Simulation summary

orthorhombic Ca$_8$Mg$_2$Al in Imm2, orthorhombic; DFT (r2SCAN); ω$_p$ 2.34 eV; root-mean-square Fermi velocity 2.90 ×10⁵ m/s; product of electrical resistivity ρ and carrier mean free path λ 28.2 ×10⁻¹⁶ Ω m²; lowest free-carrier plasma energy 2.12 eV; largest intraband plasma frequency 2.61 eV; electrical resistivity times electron mean free path (ρ·λ) for transport along the best axis 23.4 ×10⁻¹⁶ Ω m²
rhombohedral RbDyS$_2$ in R-3m, rhombohedral; hybrid DFT (HSE06) (remark: 4f levels left out); theoretical electronic band gap 3.19 eV